First-principles data

HSE06 gives an O interstitial (O(i)) in antimonselite (antimony selenide) a r_min(O–Se), charge state q = +2 of 1.81 Å, a r_min(O–Se), charge state q = 0 of 1.79 Å and a r_min(O–Sb), charge state q = -2 of 2.08 Å.